We ran DFT-HSE06 on BaCrS$_2$Br (P4/mmm) and found that its calculated E$_g$ is 0.0 eV.